Simulation summary

orthorhombic P2O5(100) grown on cubic SrTiO3(110) by r²SCAN+rVV10 with HSE06 band edges → valence band offset of P2O5 with respect to SrTiO3 -1.96 eV, conduction band offset of P2O5 with respect to SrTiO3 2.31 eV
hexagonal Li3P(0001)/hexagonal MoTe2(0001) interface by r²SCAN+rVV10 → work of separation 0.375 J m⁻², shortest distance across the interface 2.94 angstrom, interface dipole potential step ΔV -1.21 eV
cubic Cs2SnCl6(111) grown on trigonal SrMg2As2(0001) by r²SCAN+rVV10 with HSE06 band edges → valence band offset of Cs2SnCl6 with respect to SrMg2As2 -2.78 eV, conduction band offset of Cs2SnCl6 with respect to SrMg2As2 -0.723 eV
BaTiO3/SrHfO3 on KNbO3(001) by a dielectric-dependent hybrid+SOC → valence band offset of BaTiO3 with respect to SrHfO3 0.756 eV, calculated band gap Eg of BaTiO3 3.19 eV, calculated band gap Eg of SrHfO3 6.32 eV
tetragonal PtS(101)/monoclinic Rb2PaF7(20-1) interface by r²SCAN+rVV10 → work of separation 0.647 J m⁻², shortest distance across the interface 2.13 angstrom, interface dipole potential step ΔV 0.950 eV
orthorhombic Ni2Si(100)/fcc Cu(100) interface by r²SCAN+rVV10 → work of separation 3.73 J m⁻², shortest distance across the interface 2.35 angstrom, contact potential difference Φ(Ni2Si) − Φ(Cu) -0.0564 eV
body-centered cubic Li(110)/monoclinic ScAl3N4(010) [wurtzite (11-20)] interface by r²SCAN+rVV10 (remark: this method failed a lab check: work of separation) → work of separation 1.42 J m⁻²
half-Heusler NdPdBi(110) grown on cubic Si(110) by r²SCAN+rVV10 with HSE06 band edges (remark: 4f levels left out) → valence band offset of NdPdBi with respect to Si 0.548 eV, conduction band offset of NdPdBi with respect to Si -0.354 eV
Fm-3m ZrC(100) on P-3m1 BaMg2Sb2(10-11) by r²SCAN+rVV10 (remark: this method failed a lab check: work of separation) → work of separation 0.771 J m⁻²
orthorhombic Nb3B4(001)/rhombohedral BaTiO3(11-20) interface by r²SCAN+rVV10 (remark: this method failed a lab check: work of separation) → work of separation 2.24 J m⁻²
monoclinic Cu2SiS3(010) grown on cubic MgTe2(110) by r²SCAN+rVV10 with HSE06 band edges → valence band offset of Cu2SiS3 with respect to MgTe2 -0.331 eV, conduction band offset of Cu2SiS3 with respect to MgTe2 0.433 eV
fcc Cu(111)/4H SiC(10-10) interface by r²SCAN+rVV10 → shortest distance across the interface 2.06 angstrom, interface dipole potential step ΔV -0.273 eV